| formula | symmetry | system | theory | result | expt. |
|---|---|---|---|---|---|
| hcp ruthenium | - | - | PET-MAD-S 1.6 (machine-learned potential) | lowest optical phonon at the zone centre (negative if imaginary) 187.6 cm⁻¹ | - |
| ordered Cd₀.₅Zn₀.₅S | P-4m2, No. 115 | - | MACE-MPA-0 (machine-learned potential) | lowest optical phonon at the zone centre (negative if imaginary) 67.86 cm⁻¹ | - |
| Ge₂SbNbO₆ | Amm2, No. 38 | - | MACE-MPA-0 (machine-learned potential) | lowest optical phonon at the zone centre (negative if imaginary) -225.1 cm⁻¹ | - |
| CGeSi4 | Imm2 | - | GFN1-xTB (tight binding) | lowest optical phonon at the zone centre (negative if imaginary) 104.9 cm⁻¹ | - |
| NbWS₃Se | P3m1, No. 156 | - | GFN1-xTB (tight binding) | lowest optical phonon at the zone centre (negative if imaginary) 15.50 cm⁻¹ | - |
| EuCdSTe | R3m, No. 160 | - | PET-OMat-S (machine-learned potential) | lowest optical phonon at the zone centre (negative if imaginary) 44.80 cm⁻¹ | - |
| alpha-GeTe | R3m | - | PW91 | lowest optical phonon at the zone centre (negative if imaginary) 91.28 cm⁻¹ | - |
| BiSbSeTe₂ | R3m, No. 160 | - | PET-OMAD-S+D3(BJ) (machine-learned potential) | lowest optical phonon at the zone centre (negative if imaginary) 49.25 cm⁻¹ | - |
| CaPbHf2O6 | P4/mmm | - | r²SCAN | lowest optical phonon at the zone centre (negative if imaginary) -144.8 cm⁻¹ | - |
| AlNbO₄ (aluminum niobate) | Pbcn, No. 60 | ε_biax = +2.4% in the (001) plane | r²SCAN | lowest optical phonon at the zone centre (negative if imaginary) 79.13 cm⁻¹; mean electronic relative permittivity 5.036; long-wavelength refractive index (mean over directions) 2.244 | - |
| ordered GaP₀.₅Sb₀.₅ | P3m1, No. 156 | - | PET-OMat-S (machine-learned potential) | lowest optical phonon at the zone centre (negative if imaginary) 51.46 cm⁻¹ | - |
| ordered Sn₀.₂₅Si₀.₂₅Ge₀.₅ | P-4m2, No. 115 | uniaxially strained by +2.4% along [001] | GGA-PBE | lowest optical phonon at the zone centre (negative if imaginary) 48.34 cm⁻¹ | - |
| ordered HgS₀.₅Se₀.₅ | R-3m, No. 166 | - | DFT-LDA | lowest optical phonon at the zone centre (negative if imaginary) -61.50 cm⁻¹ | - |
| Cu₂NCl | C2, No. 5 | - | PET-OMat-S (machine-learned potential) | lowest optical phonon at the zone centre (negative if imaginary) 81.13 cm⁻¹ | - |
| gamma-GaSe | R3m | - | PBE+D3(BJ) | lowest optical phonon at the zone centre (negative if imaginary) 55.09 cm⁻¹ | - |
| GaAlP2 | P-4m2 | on the lattice of GaAlAs2 | SevenNet-l3i5 (machine-learned potential) | lowest optical phonon at the zone centre (negative if imaginary) 140.7 cm⁻¹ | - |
| B3Al2Sb5 | Imm2 | - | SevenNet-0 (machine-learned potential) | lowest optical phonon at the zone centre (negative if imaginary) 53.96 cm⁻¹ | - |
| cubic aluminum phosphide | - | uniaxial [110] strain of +1.6%, laterally clamped | GGA-PBEsol | lowest optical phonon at the zone centre (negative if imaginary) 424.6 cm⁻¹; mean electronic relative permittivity 8.368; long-wavelength refractive index (mean over directions) 2.893 | unstrained AlP (F-43m): refractive index = 2.97 (at the band gap energy); unstrained AlP (zinc-blende, F-43m): electronic permittivity = 7.5 |
| Pb₂HfTiO₆ | P4mm, No. 99 | - | MACE-MPA-0 (machine-learned potential) | lowest optical phonon at the zone centre (negative if imaginary) 18.32 cm⁻¹ | - |
| ordered Mg₀.₅Cd₀.₅Cl₂ | - | atomically thin sheet | GGA-PBE | lowest optical phonon at the zone centre (negative if imaginary) 68.71 cm⁻¹ | - |
| NbTi₂VO₈ | Cmm2, No. 35 | - | PET-OMat-S (machine-learned potential) | lowest optical phonon at the zone centre (negative if imaginary) 13.36 cm⁻¹ | - |
| WS₂ (tungsten disulfide) | P6₃/mmc, No. 194 | biaxially strained by +1% in the (0001) plane, cell otherwise fixed | PBE+D3(BJ) | lowest optical phonon at the zone centre (negative if imaginary) 28.95 cm⁻¹; mean electronic relative permittivity 11.65 | unstrained WS2 (3R, R3m): electronic permittivity = 19 (in the basal plane, 298 K, derived from reflectance at 0.83 um) |
| BaMgAgN | F-43m, No. 216 | - | PET-OMat-S (machine-learned potential) | lowest optical phonon at the zone centre (negative if imaginary) -147.6 cm⁻¹ | - |
| Sc3YAlN5 | R3m | - | MACE-MPA-0 (machine-learned potential) | lowest optical phonon at the zone centre (negative if imaginary) 111.6 cm⁻¹ | - |